r2SCAN meta-GGA gives rhombohedral AgPt8Sr3 (R3m, #160) a unscreened plasma energy of free electrons of 4.24 eV, a lowest plasmon of 23.06 eV, a plasmonic quality −ε1/ε2 at 633 nm of 0.43, a sunlight absorbed by an opaque piece of 39 %, a daylight through a 10 nm film of 27 % and a width of hyperbolic range of 0.00 eV.

r2SCAN+rVV10 gives monoclinic Bi3CrSe6 (P2_1/m, #11) an electron density of states mass of 1.3 m_e, an effective density of conduction states at 300 K of 3.6e+19 per cm³, a distance to the next conduction band of its spin of 0.00 eV, a hole mass of 1.1 m_e, a hole density of states mass of 1.2 m_e and an effective density of valence states at 300 K of 3.2e+19 per cm³.

r2SCAN meta-GGA predicts that HoPtIn (P-62m) has a reflectance (450 nm) of 50 %, a reflectance (550 nm) of 49 %, a reflectance (633 nm) of 48 % and a reflectance (650 nm) of 47 %.

r2SCAN meta-GGA predicts that monoclinic F8H2IrK2 (P2_1/c, #14) has a formation energy of -2.21 eV/atom.

r2SCAN meta-GGA predicts that orthorhombic Ga2Pt5Sr (Immm, #71) has a unscreened plasma energy of free electrons of 4.59 eV, a least unscreened plasma energy over polarisations of 3.59 eV, a lowest plasmon of 13.14 eV, a sunlight absorbed by an opaque piece of 40 %, a daylight through a 10 nm film of 18 % and a width of hyperbolic range of 0.00 eV.

r2SCAN+SOC predicts that hexagonal AsCs2Na (P6_3/mmc, #194) has a r2SCAN gap with the coupling of 0.73 eV.

r2SCAN meta-GGA predicts that orthorhombic BaGaPdZn2 (Imm2, #44) has an electrons per atom (filled shells, Ba 5p) of 6.0, a band centre from the Fermi level (filled shells, Ba 5p) of -13.48 eV, an electrons per atom (filled shells, Pd 4d) of 9.5, a band centre from the Fermi level (filled shells, Pd 4d) of -2.93 eV, an electrons per atom (filled shells, Zn 3d) of 10 and a band centre from the Fermi level (filled shells, Zn 3d) of -7.30 eV.

r2SCAN meta-GGA gives tetragonal Au5HfMg4 (P4/mmm, #123) a formation energy of -0.59 eV/atom.